DFT results

At the RPBE level, GB diffusion of Mn in fcc Cu, Σ9 (114)[11̄0] symmetric tilt boundary (remark: the same calculation in r2SCAN missed its lab check; may depend on the cell's width) shows an E_m(Mn_i) along [11̄0], interstitial or interstitialcy of 0.40 eV and an E_m(Mn_i) along [221̄], interstitial or interstitialcy of 0.81 eV. At the RPBE level, Mn diffusion along the (10-12)[1-210] symmetric tilt grain boundary in hcp Ru (remark: the same calculation in r2SCAN missed its lab check; may depend on the cell's width) shows an E_m(Mn_i) along [101̄1̄], interstitial or interstitialcy of 2.24 eV.